DFT (r2SCAN) gives Ag8Al8OS15 (space group C2) (non-spin-polarized) a ΔEf of -1.0 eV atom⁻¹. r2SCAN+rVV10 predicts that BaLaCuSe3 (space group Pnma) has a ΔEf of -1.9 eV atom⁻¹.